Ga6PAs2Sb3 (space group Cm), neutral Sb-on-As antisite (site 2 of 2), 36-atom cell, from the pure elements
functional: PET-OMat-S (machine-learned potential)
ΔEf: 0.5 eV

Zr6Pb2O (space group P4/mnc), neutral O self-interstitial, 36-atom cell, from the pure elements
functional: PBEsol
ΔEf: -3.0 eV

NbCo4Ni (space group F-43m), neutral Nb-on-Ni antisite defect, 24-atom cell, from the pure elements
functional: PBEsol
ΔEf: -0.8 eV

Ni2Ag2Cu2Al9 (space group P3m1), neutral vacancy on the Ni sublattice (site 2 of 2), 45-atom cell, from the pure elements
functional: SevenNet-0 (machine-learned potential)
ΔEf: 1.8 eV

In6NPAs4 (space group Pm), neutral Cu interstitial, 24-atom cell, from the pure elements
functional: LDA
remark: doubtful: it includes the strain energy of another functional's geometry
ΔEf: 0.7 eV

MnNi2Al4 (space group R-3m), neutral vacancy on the Ni sublattice, 28-atom cell, from the pure elements
functional: SevenNet-l3i5 (machine-learned potential)
ΔEf: 1.9 eV

In8N5As3 (space group P3m1), neutral vacancy on the In sublattice (site 4 of 8), 48-atom cell, from the pure elements
functional: HSE06
remark: doubtful: it includes the strain energy of another functional's geometry
ΔEf: 0.1 eV

ScZrZn2 (space group P4/mmm), neutral Zn-on-Zr antisite, 32-atom cell, from the pure elements
functional: r2SCAN
ΔEf: 0.7 eV

Sn2Ge3Si3 (space group Amm2), neutral Ge-on-Sn antisite, 32-atom cell, from the pure elements
functional: r2SCAN
ΔEf: -0.2 eV

Cd8Se5Te3 (space group P3m1), neutral Se self-interstitial, 48-atom cell, from the pure elements
functional: r2SCAN
ΔEf: 1.3 eV

Ga7AlP8 (space group Pm), neutral vacancy on the Ga sublattice (site 3 of 5), 32-atom cell, from the pure elements
functional: r2SCAN+D3(BJ)
ΔEf: 4.9 eV

Sc6BiO12 (space group R-3), neutral Bi self-interstitial, 38-atom cell, from the pure elements
functional: MACE-MPA-0 (machine-learned potential)
ΔEf: 0.4 eV

InGaAl3Sb5 (space group Imm2), neutral Sb self-interstitial, 50-atom cell, from the pure elements
functional: PET-OMat-S+D3(BJ) (machine-learned potential)
ΔEf: 2.6 eV

EuBi2O4Br (space group P4/mmm), neutral Eu-on-Bi antisite defect, 32-atom cell, from the pure elements
functional: HSE06
remark: doubtful: it includes the strain energy of another functional's geometry
ΔEf: -4.1 eV

Ba2AgCu (space group P-1), neutral vacancy on the Ag sublattice, 32-atom cell, from the pure elements
functional: r2SCAN+SOC
remark: doubtful: it includes the strain energy of another functional's geometry
ΔEf: 0.8 eV

Cs2AcLaS4 (space group P2/m), neutral vacancy on the Ac sublattice, 32-atom cell, from the pure elements
functional: r2SCAN
ΔEf: 10.9 eV